Computed values

compound, case, method, remark, result
interstitial hydrogen just below the Ni/Si-terminated (010) surface of NiSi, "axes b < a < c, 1.7 H atoms/nm², most stable site 2.15 to 4.3 Å deep", r2SCAN+rVV10 on rescaled rev-vdW-DF2 geometries, the same calculation in rev-vdW-DF2 missed its lab check on pure metals, absorption energy of H relative to ½ H2(g) (negative = exothermic) 0.92 eV; ΔE relative to on-surface H 1.44 eV
C at a subsurface interstitial site of Nb(110), "1.6 C atoms/nm², lowest-energy site within 2.15 Å below the surface", RPBE on rescaled rev-vdW-DF2 geometries, the same calculation in rev-vdW-DF2 missed its lab check on pure metals, ΔE_abs of C vs. gas-phase CH4 − 2 H2 (negative = exothermic) 0.61 eV; ΔE relative to on-surface C 0.01 eV
interstitial sulfur just below the silicon-terminated (111) surface of C54-phase TiSi2, "axes a < b < c, 1.5 S atoms/nm², most stable site up to 2.15 Å deep", r2SCAN+rVV10 on rescaled rev-vdW-DF2 geometries, "the same calculation in rev-vdW-DF2 missed its lab check on pure metals; the clean surface is partly reconstructed; a host atom moved far off its site; metastable, as a structure with a displaced host atom lies lower", energy change on absorbing S from H2S(g) and releasing H2(g) (negative if energetically favourable) 2.02 eV; ΔE relative to on-surface S 3.35 eV
subsurface interstitial H under the Ir(111) surface, "1.7 H atoms/nm², most stable site 2.15 to 4.3 Å deep", r2SCAN+rVV10 on rescaled rev-vdW-DF2 geometries, the same calculation in rev-vdW-DF2 missed its lab check on pure metals, absorption energy of H relative to ½ H2(g) (negative = exothermic) 1.03 eV; ΔE relative to on-surface H 1.61 eV
N at a subsurface interstitial site of Rh(100), "1.7 N nm⁻², minimum-energy site for 2.15 Å ≤ depth ≤ 4.3 Å", rev-vdW-DF2, this method missed its lab check on pure metals, reaction energy ΔE for NH3(g) → absorbed N + 3/2 H2(g) (ΔE < 0 exothermic) 2.39 eV; ΔE relative to on-surface N 2.14 eV
subsurface interstitial H under the Mo(110) surface, "1.8 H atoms/nm², most stable site up to 2.15 Å deep", r2SCAN+rVV10 on rescaled rev-vdW-DF2 geometries, the same calculation in rev-vdW-DF2 missed its lab check on pure metals, absorption energy of H relative to ½ H2(g) (negative = exothermic) 0.69 eV; ΔE relative to on-surface H 1.50 eV
subsurface interstitial B under the Ru/Si-terminated CsCl-type RuSi(110) surface, "1.4 B atoms/nm², lowest-energy site within 2.15 Å below the surface", RPBE on rescaled rev-vdW-DF2 geometries, the same calculation in rev-vdW-DF2 missed its lab check on pure metals; a host atom moved far off its site, reaction energy ΔE for BH3(g) → absorbed B + 3/2 H2(g) (ΔE < 0 exothermic) 0.33 eV; ΔE relative to on-surface B 0.19 eV
subsurface N interstitial at the Al-terminated RuAl(100) surface, "1.4 N nm⁻², minimum-energy site for 2.15 Å ≤ depth ≤ 4.3 Å", RPBE on rescaled rev-vdW-DF2 geometries, the same calculation in rev-vdW-DF2 missed its lab check on pure metals, reaction energy ΔE for NH3(g) → absorbed N + 3/2 H2(g) (ΔE < 0 exothermic) 1.86 eV; ΔE relative to on-surface N 1.22 eV
subsurface N interstitial at the Si-terminated ZrSi2(021) surface, "axes c < a < b, 1.6 N atoms/nm², most stable site up to 2.58 Å deep", rev-vdW-DF2, this method missed its lab check on pure metals; a host atom moved far off its site, reaction energy ΔE for NH3(g) → absorbed N + 3/2 H2(g) (ΔE < 0 exothermic) 0.78 eV; ΔE relative to on-surface N 1.09 eV
Si-terminated tetragonal MoSi2(112) with subsurface interstitial Cl, "1.2 Cl nm⁻², minimum-energy site for 2.15 Å ≤ depth ≤ 4.3 Å", BEEF-vdW on rescaled rev-vdW-DF2 geometries, "the same calculation in rev-vdW-DF2 missed its lab check on pure metals; metastable, as a structure with a displaced host atom lies over 1 eV lower", absorption energy of chlorine with respect to gaseous HCl minus half a molecule of H2 (negative values are exothermic) 8.03 eV; ΔE relative to on-surface Cl 9.51 eV
subsurface H interstitial at the Si-terminated CoSi2(111) surface, "2.0 H atoms/nm², lowest-energy site within 2.58 Å below the surface", RPBE on rescaled rev-vdW-DF2 geometries, the same calculation in rev-vdW-DF2 missed its lab check on pure metals; the thin clean slab is slightly more stable with its upper planes slid, absorption energy of H relative to ½ H2(g) (negative = exothermic) 0.89 eV; ΔE relative to on-surface H 1.14 eV
Cl at a subsurface interstitial site of Ru(0001), "1.7 Cl nm⁻², minimum-energy site for 2.15 Å ≤ depth ≤ 4.3 Å", rev-vdW-DF2, "this method missed its lab check on pure metals; metastable, as a structure with a displaced host atom lies over 1 eV lower", absorption energy of chlorine with respect to gaseous HCl minus half a molecule of H2 (negative values are exothermic) 7.32 eV; ΔE relative to on-surface Cl 9.01 eV
N at a subsurface interstitial site of Al(111), "2.0 N nm⁻², minimum-energy site for 2.15 Å ≤ depth ≤ 4.3 Å", rev-vdW-DF2, this method missed its lab check on pure metals, reaction energy ΔE for NH3(g) → absorbed N + 3/2 H2(g) (ΔE < 0 exothermic) -0.25 eV; ΔE relative to on-surface N 0.22 eV
subsurface H interstitial at the Si-terminated TaSi2(10-12) surface, "1.0 H atoms/nm², lowest-energy site within 2.15 Å below the surface", rev-vdW-DF2, this method missed its lab check on pure metals, absorption energy of H relative to ½ H2(g) (negative = exothermic) 0.55 eV; ΔE relative to on-surface H 0.89 eV
H at a subsurface interstitial site of Cu(100), "1.7 H atoms/nm², lowest-energy site within 2.15 Å below the surface", BEEF-vdW on rescaled rev-vdW-DF2 geometries, the same calculation in rev-vdW-DF2 missed its lab check on pure metals, absorption energy of H relative to ½ H2(g) (negative = exothermic) 0.77 eV; ΔE relative to on-surface H 0.64 eV
B at a subsurface interstitial site of Pt(111), "2.1 B atoms/nm², lowest-energy site within 2.15 Å below the surface", rev-vdW-DF2, this method missed its lab check on pure metals, reaction energy ΔE for BH3(g) → absorbed B + 3/2 H2(g) (ΔE < 0 exothermic) -2.06 eV; ΔE relative to on-surface B -0.45 eV
O at a subsurface interstitial site of Pd(111), "1.7 O atoms/nm², lowest-energy site within 2.15 Å below the surface", r2SCAN+rVV10 on rescaled rev-vdW-DF2 geometries, the same calculation in rev-vdW-DF2 missed its lab check on pure metals, energy change on absorbing O from H2O(g) and releasing H2(g) (negative if energetically favourable) 2.88 eV; ΔE relative to on-surface O 2.00 eV
interstitial fluorine just below the Al/Ir-terminated (110) surface of IrAl, "2.0 F nm⁻², minimum-energy site for 2.15 Å ≤ depth ≤ 4.3 Å", r2SCAN+rVV10 on rescaled rev-vdW-DF2 geometries, the same calculation in rev-vdW-DF2 missed its lab check on pure metals, absorption energy of fluorine with respect to gaseous HF minus half a molecule of H2 (negative values are exothermic) 4.82 eV
subsurface interstitial Cl under the Al/Rh-terminated RhAl(110) surface, "1.3 Cl atoms/nm², most stable site 2.15 to 4.3 Å deep", rev-vdW-DF2, this method missed its lab check on pure metals, absorption energy of chlorine with respect to gaseous HCl minus half a molecule of H2 (negative values are exothermic) 6.84 eV; ΔE relative to on-surface Cl 8.06 eV
interstitial fluorine just below the Al/Ni-terminated (110) surface of NiAl, "1.4 F atoms/nm², lowest-energy site within 2.15 Å below the surface", r2SCAN+rVV10 on rescaled rev-vdW-DF2 geometries, the same calculation in rev-vdW-DF2 missed its lab check on pure metals, absorption energy of fluorine with respect to gaseous HF minus half a molecule of H2 (negative values are exothermic) 2.41 eV
B at a subsurface interstitial site of Ta(110), "1.6 B atoms/nm², lowest-energy site within 2.15 Å below the surface", RPBE on rescaled rev-vdW-DF2 geometries, the same calculation in rev-vdW-DF2 missed its lab check on pure metals, reaction energy ΔE for BH3(g) → absorbed B + 3/2 H2(g) (ΔE < 0 exothermic) -1.01 eV; ΔE relative to on-surface B -0.03 eV
boron interstitial in the subsurface region of θ-CuAl2(001) (Al-terminated), "1.4 B atoms/nm², lowest-energy site within 2.15 Å below the surface", BEEF-vdW on rescaled rev-vdW-DF2 geometries, the same calculation in rev-vdW-DF2 missed its lab check on pure metals, reaction energy ΔE for BH3(g) → absorbed B + 3/2 H2(g) (ΔE < 0 exothermic) 0.41 eV; ΔE relative to on-surface B 0.42 eV
subsurface interstitial C under the Si-terminated PtSi(011) surface, "axes b < a < c, 1.3 C atoms/nm², most stable site up to 2.37 Å deep", rev-vdW-DF2, this method missed its lab check on pure metals; a host atom moved far off its site, ΔE_abs of C vs. gas-phase CH4 − 2 H2 (negative = exothermic) 4.05 eV; ΔE relative to on-surface C 0.69 eV
H at a subsurface interstitial site of W(110), "1.8 H nm⁻², minimum-energy site for 2.15 Å ≤ depth ≤ 4.3 Å", rev-vdW-DF2, this method missed its lab check on pure metals, absorption energy of H relative to ½ H2(g) (negative = exothermic) 0.95 eV; ΔE relative to on-surface H 1.68 eV
interstitial nitrogen just below the Al/Sc-terminated (111) surface of Al3Sc, "1.1 N nm⁻², minimum-energy site for 2.15 Å ≤ depth ≤ 4.3 Å", BEEF-vdW on rescaled rev-vdW-DF2 geometries, the same calculation in rev-vdW-DF2 missed its lab check on pure metals, reaction energy ΔE for NH3(g) → absorbed N + 3/2 H2(g) (ΔE < 0 exothermic) 0.09 eV; ΔE relative to on-surface N 0.41 eV
subsurface H interstitial at the Sc-terminated ScSi(010) surface, "axes c < a < b, 1.7 H atoms/nm², most stable site up to 2.15 Å deep", r2SCAN+rVV10 on rescaled rev-vdW-DF2 geometries, the same calculation in rev-vdW-DF2 missed its lab check on pure metals, absorption energy of H relative to ½ H2(g) (negative = exothermic) 0.46 eV; ΔE relative to on-surface H 0.85 eV
subsurface interstitial H under the Si-terminated tetragonal WSi2(112) surface, "1.2 H atoms/nm², most stable site 2.15 to 4.3 Å deep", BEEF-vdW on rescaled rev-vdW-DF2 geometries, the same calculation in rev-vdW-DF2 missed its lab check on pure metals, absorption energy of H relative to ½ H2(g) (negative = exothermic) 1.20 eV; ΔE relative to on-surface H 1.78 eV
subsurface interstitial H under the Al-terminated γ-TiAl(110) surface, "indices of the four-atom cell, 1.5 H atoms/nm², most stable site up to 2.15 Å deep", BEEF-vdW on rescaled rev-vdW-DF2 geometries, the same calculation in rev-vdW-DF2 missed its lab check on pure metals, absorption energy of H relative to ½ H2(g) (negative = exothermic) 0.16 eV; ΔE relative to on-surface H 0.54 eV
subsurface C interstitial at the Si-terminated Mo3Si(110) surface, "1.5 C nm⁻², minimum-energy site for 2.15 Å ≤ depth ≤ 4.3 Å", BEEF-vdW on rescaled rev-vdW-DF2 geometries, the same calculation in rev-vdW-DF2 missed its lab check on pure metals, ΔE_abs of C vs. gas-phase CH4 − 2 H2 (negative = exothermic) 3.94 eV; ΔE relative to on-surface C 1.45 eV
subsurface O interstitial at the Al-terminated Al3Ta(110) surface, "1.4 O atoms/nm², lowest-energy site within 2.15 Å below the surface", r2SCAN+rVV10 on rescaled rev-vdW-DF2 geometries, the same calculation in rev-vdW-DF2 missed its lab check on pure metals, energy change on absorbing O from H2O(g) and releasing H2(g) (negative if energetically favourable) 0.53 eV; ΔE relative to on-surface O 2.19 eV
subsurface interstitial N under the ferromagnetic Co(0001) surface, "2.1 N nm⁻², minimum-energy site for 2.15 Å ≤ depth ≤ 4.3 Å", rev-vdW-DF2, this method missed its lab check on pure metals, reaction energy ΔE for NH3(g) → absorbed N + 3/2 H2(g) (ΔE < 0 exothermic) 1.29 eV; ΔE relative to on-surface N 0.99 eV